Computed values

r²SCAN predicts that tetragonal Nb2AuIn [I4/mmm] has a mean imaginary part of the interband dielectric function from 800 to 2500 nm of 22. r²SCAN predicts that hexagonal HoNiAl [P-62m] has a mean imaginary part of the interband dielectric function from 800 to 2500 nm of 31. r²SCAN+rVV10 gives monoclinic CuSbTe3 [P21/m] a mean imaginary part of the interband dielectric function from 800 to 2500 nm of 25. r²SCAN gives orthorhombic Pd6Ag5Au [Cmmm] a mean imaginary part of the interband dielectric function from 800 to 2500 nm of 17.